r²SCAN predicts that full-Heusler Co2HfSn has a minimum Co–Hf interatomic distance of 2.69 angstrom and a minimum Co–Sn interatomic distance of 2.69 angstrom.
r²SCAN predicts that Li2PmErSe4 [P2/m, #10] has an average volume per atom of 23.6 Å^3/atom.
r²SCAN predicts that BaCaSi [P-62m, #189] has a volume-specific absorption cross-section σ_abs/V of a small sphere in H₂O (400–700 nm) of 16 μm²/μm³ and a volume-specific absorption cross-section σ_abs/V of a small sphere in H₂O (700–1350 nm) of 3.0 μm²/μm³.
r²SCAN gives MoCrAs2 [Pmc21, #26] an elastic stiffness C11 of 169 GPa, an elastic stiffness C12 of 60.7 GPa, an elastic stiffness C13 of 76.6 GPa, an elastic stiffness C22 of 202 GPa, an elastic stiffness C23 of 77.5 GPa and an elastic stiffness C33 of 198 GPa.